r²SCAN+rVV10 run on tetragonal (P42/nmc) Hf0.5Zr0.5O2 with Zn on 3.12% of the cation sites and compensating vacancies on 1.56% of the O sites, clamped to the polar phase's (111) plane at 0% biaxial strain, in its own lowest orientation, one quasi-random Zr16Hf15ZnO63 cell finished: mean interatomic distance from Zn to its bonded neighbors = 1.965 angstrom
r²SCAN+rVV10 run on wurtzite CaO:Zn with 8 Zn on the Ca sublattice, 16 formula units per cell, one special quasirandom structure, stress-free, space group P1 (remark: not checked against measurements; the wurtzite cell's phonons weren't tested) finished: ⟨Zn–X⟩ bond length = 1.998 angstrom, ECN of Zn = 3.9, ⟨Ca–X⟩ bond length = 2.233 angstrom, ECN of Ca = 4.2
r²SCAN+rVV10 run on rock-salt MgO with 2 Zn for Mg in 16 formula units, one quasi-random cell, stress-free, space group Fmmm (remark: not checked against measurements) finished: ⟨Zn–X⟩ bond length = 2.124 angstrom, shortest nearest-neighbour bond length at Zn sites = 2.120 angstrom, ECN of Zn = 6, maximum atomic displacement of Zn relative to its ideal position = 0.01 angstrom, ⟨Mg–X⟩ bond length = 2.094 angstrom, shortest nearest-neighbour bond length at Mg sites = 2.072 angstrom